With r²SCAN+rVV10, we obtain for the (110) face of Ba4P2O (Cmce) (Ba termination above Ba and P) a vertical relaxation of surface barium (negative towards the centre of the slab) of -0.17 Å.